Simulation summary

transition-state theory on rev-vdW-DF2//r2SCAN+rVV10 gives H2O adsorbed on a full inhibitor layer of 3-hexyne (bound by hexyne → C6H9* + ½ H2; 3.4 per nm²) on bare Co(0001) (1.47 nm² cell, gas at 10 Pa) (remark: r2SCAN+rVV10 missed its lab check on layers' densities and losses) a log10 of the equilibrium site occupancy (fraction of sites) by the intact molecule at 250 °C, neglecting reactions of -8.0.
transition-state theory on optB88-vdW//r2SCAN+rVV10 gives HfCl4 adsorbed on a full inhibitor layer of benzoic acid (bound by PhCOOH → C7H5O2* + ½ H2; 2.0 per nm²) on bare W(110) (1.48 nm² cell) (remark: not checked against measurements; the inhibitors move aside, over an unknown barrier; with estimated vibrations) a molecular desorption activation energy from the local Arrhenius slope at 250 °C of 0.86 eV, a log10(k_des/s⁻¹) for molecular desorption at 150 °C of 8.1, a log10(k_des/s⁻¹) for molecular desorption at 250 °C of 10.1 and a log10(k_des/s⁻¹) for molecular desorption at 350 °C of 11.4.
transition-state theory on r2SCAN+rVV10 gives MoO2Cl2 adsorbed on adsorbate-free (010) face of NiSi (Miller indices referred to the Pnma cell with b shortest) (A = 1.13 nm², P = 10 Pa) (remark: not checked against measurements; a structure isn't fully relaxed; includes a rearrangement of the surface; the adsorbed molecule has a nearly broken bond; the slab has a lower form) a log10 of the equilibrium site occupancy (fraction of sites) by the intact molecule at 250 °C, neglecting reactions of 0.0.
transition-state theory on optB88-vdW//r2SCAN+rVV10 gives the reaction RuCp2 → Ru(C5H5)* + C5H5* (opening one of the surface's Si-O bonds; RuCp2 = bis(cyclopentadienyl)ruthenium) on amorphous SiO2 with a surface F density of 4.1 nm⁻² (A = 1.45 nm², P = 10 Pa) (remark: r2SCAN+rVV10 missed its lab check on sticking probabilities; one patch of a glass that a learned potential made; the slab has a lower form) an Arrhenius activation energy of the reaction from the adsorbed state at 250 °C of 3.23 eV, a log10 of the forward rate constant from the adsorbed state (s⁻¹) at 250 °C of -18.5, a log10 of the back-reaction rate constant in s⁻¹ at 250 °C of 11.3 and a log10 of the forward turnover frequency in s⁻¹ at 250 °C, neglecting the reverse reaction of -23.8.
transition-state theory on optB88-vdW//r2SCAN+rVV10 gives the reaction MoO2Cl2 → MoO2Cl* + Cl* at a full inhibitor layer of aniline (bound by aniline → C6H6N* + ½ H2; 4.0 per nm²), less one molecule per cell, on Ru(0001), with a quarter layer of O in hcp hollows (2×2) (1.76 nm² cell, gas at 10 Pa) (remark: not checked against measurements; an upper limit; with estimated vibrations) a log10 of the reaction probability per impingement at T = 400 °C of -0.3.
optB88-vdW//r2SCAN+rVV10 gives the reaction [C6H6N]* + MoO2Cl2 → Cl* + [C6H6N]MoO2Cl at a full inhibitor layer of aniline (bound by aniline → C6H6N* + ½ H2; 3.9 per nm²), less one molecule per cell, on Mo(110) with a (2×1) overlayer of 0.5 ML O in threefold hollow sites (in-plane cell area 1.82 nm²) (remark: not checked against measurements; a lower path may exist; the top may be a constrained point on the way into the layer) a transition-state energy referenced to the reactants at infinite separation of -0.43 eV.
transition-state theory on r2SCAN+rVV10 gives the reaction Ru(acac)2(CO)2 → C12H13O6Ru* + H* (by C-H scission, with the H going to the surface's N; Ru(acac)2(CO)2 = bis(acetylacetonato)dicarbonylruthenium) at a full inhibitor layer of butanethiol (bound by BuSH → C4H9S* + ½ H2; 5.6 per nm²) on bare TiN(100) slab (A = 1.78 nm², P = 10 Pa) (remark: not checked against measurements; from a constrained structure, not a true saddle; the final products' energy is unknown; the inhibitors move aside, over an unknown barrier; the reference layer relaxed to a lower form; with estimated vibrations) a log10 of the net rate per site in s⁻¹ at 150 °C, for this reaction in the absence of competing ones of -63.5, a log10 of the net rate per site in s⁻¹ at 250 °C, for this reaction in the absence of competing ones of -52.3 and a log10 of the net rate per site in s⁻¹ at 350 °C, for this reaction in the absence of competing ones of -44.7.
rev-vdW-DF2//r2SCAN+rVV10 predicts that the reaction C8H18O3P* + H2 → OctPO3H2 + H* at a full inhibitor layer of octylphosphonic acid (bound by OctPO3H2 + NH2* → PC8H18O3* + NH3; 4.3 per nm²) on a-Si3N4 with an areal density of 4.3 per nm² for NH2 and 4.3 per nm² for NH (in-plane cell area 1.16 nm²) (remark: r2SCAN+rVV10 missed its lab check on layers' densities and losses; its edge-sharing tetrahedra may be unusually reactive; one patch of a glass that a learned potential made; the slab has a lower form) has a transition-state energy referenced to the reactants at infinite separation of 2.45 eV, a largest step barrier relative to a minimum on the path of 2.13 eV, a reaction energy to the adsorbed products, relative to the separated reactants of 0.96 eV, a ΔEr for non-interacting reactants going to non-interacting products of 3.04 eV and a product desorption energy of 2.08 eV.
ωB97M-V//r2SCAN+rVV10 gives the reaction [C6H6N]* + GaCl3 → Cl* + [C6H6N]GaCl2 at a full inhibitor layer of aniline (bound by aniline + OH* → C6H6N* + H2O; 4.2 per nm²), less one molecule per cell, on amorphous HfO2 surface with an OH density of 6.7 nm⁻² (in-plane cell area 1.19 nm²) (remark: not checked against measurements; from a constrained structure, not a true saddle; one patch of a glass that a learned potential made) a transition-state energy referenced to the reactants at infinite separation of -0.74 eV and an Ea from the adsorbed state of 0.43 eV.
r2SCAN+rVV10 predicts that tricarbonyl(trimethylenemethane)ruthenium adsorbed on a full inhibitor layer of butylphosphonic acid (bound by BuPO3H2 + OH* → PC4H10O3* + H2O; 3.8 per nm²) on disordered RuO2 layer on Ru(0001), with 3.8 OH per nm² (a model of ruthenium's native oxide) (1.57 nm² cell) (remark: not checked against measurements; one patch of a glass that a learned potential made) has an E_ads of the molecule (negative = bound) of -0.73 eV.
rev-vdW-DF2//r2SCAN+rVV10 gives HfCl4 adsorbed on a full inhibitor layer of aniline (bound by aniline → C6H6N* + H*; 3.6 per nm²) on bare CoSi2(111), ending in a Si-Co-Si trilayer (1.10 nm² cell) (remark: not checked against measurements) an E_ads of the molecule (negative = bound) of -0.51 eV.
transition-state theory on r2SCAN+rVV10 predicts that HfCl4 adsorbed on a full inhibitor layer of (dimethylamino)trimethylsilane (bound by SiMe3(NMe2) + H* → SiC3H9* + C2H7N; 2.3 per nm²) on hydroxylated rutile SnO2(110), with 4.7 terminal OH and 4.7 bridging OH per nm² (1.29 nm² cell, gas at 10 Pa) (remark: not checked against measurements; sensitive to the slab's thickness; with estimated vibrations) has a log10 of the equilibrium site occupancy (fraction of sites) by the intact molecule at 250 °C, neglecting reactions of -10.5.
transition-state theory on rev-vdW-DF2//r2SCAN+rVV10 predicts that the reaction [C4H9S]* + Ru(EtCp)(dmpd) → dmpd* + [C4H9S]Ru(EtCp) (Ru(EtCp)(dmpd) = (2,4-dimethylpentadienyl)(ethylcyclopentadienyl)ruthenium) at a full inhibitor layer of butanethiol (bound by BuSH → C4H9S* + ½ H2; 6.1 per nm²), less one molecule per cell, on clean Cu(111) surface (A = 1.48 nm², P = 10 Pa) (remark: not checked against measurements; an inhibitor lifts off the surface, over an unknown barrier; from a constrained structure, not a true saddle; its electronic state is in doubt; with estimated vibrations) has a log10 of the forward rate constant from the adsorbed state (s⁻¹) at 250 °C of -34.1.
optB88-vdW//r2SCAN+rVV10 predicts that bis(acetylacetonato)dioxomolybdenum adsorbed on Cu native-oxide surrogate, Cu2O(100) with 5.6 bridging OH per square nanometer (in-plane cell area 1.43 nm²) (remark: not checked against measurements; crowded by its periodic images) has an E_ads of the molecule (negative = bound) of -1.50 eV.
HSE06-D3(BJ)//r2SCAN+rVV10 predicts that the reaction [C4H9S]* + MoO2Cl2 → Cl* + [C4H9S]MoO2Cl at a full inhibitor layer of butanethiol (bound by BuSH + OH* → C4H9S* + H2O; 5.8 per nm²) on OH-terminated hexagonal La2O3(0001) at a coverage of 10.0 OH nm⁻² (in-plane cell area 1.20 nm²) (remark: not checked against measurements; other bonds change too; the slab has a lower form; the surface has many forms, and lower ones may exist) has a ΔEr for non-interacting reactants going to non-interacting products of -0.14 eV.
rev-vdW-DF2//r2SCAN+rVV10 predicts that the reaction RuO4 → RuO3* + O* on clean Rh(111) surface (in-plane cell area 0.99 nm²) (remark: r2SCAN+rVV10 missed its lab check on barriers; a bond of the adsorbed molecule is much longer than in the gas; a higher saddle may lie on the way; a lower path may exist; its electronic state is in doubt; r2SCAN+rVV10's magnetism here may be an artefact) has an Ea from the adsorbed state of 0.03 eV.